DFT results

Crystal & Symmetry & Functional & Average DOS within approximately ±0.2 eV of the Fermi level [states/eV per atom] \\
\hline
hexagonal SrAu$_{3}$Zn$_{2}$ intermetallic & P6/mmm & hybrid DFT (HSE06) & 0.333 \\